When trigonal Rb3Zn2MnF9 (P-3m1, No. 164) is calculated with r²SCAN+U, the main component V_zz of the EFG tensor at Zn is 0.07 ×10²¹ V/m², the electric field gradient asymmetry η at the zinc nucleus is 0.07, the magnitude of C_Q(Zn) is 0.207 MHz, the highest NQR transition frequency for Zn is 0.062 MHz, the main component V_zz of the EFG tensor at Mn is -0.166 ×10²¹ V/m² and the electric field gradient asymmetry η at the manganese nucleus is 0.02. When monoclinic CsB7O10(OH)2 (C2/c, No. 15) is calculated with r2SCAN, the main component V_zz of the EFG tensor at Cs is 4.89 ×10²¹ V/m², the electric field gradient asymmetry η at the cesium nucleus is 0.15, the magnitude of C_Q(Cs) is 0.406 MHz, the highest NQR transition frequency for Cs is 0.087 MHz, the main component V_zz of the EFG tensor at H is 3.50 ×10²¹ V/m² and the electric field gradient asymmetry η at the hydrogen nucleus is 0.06.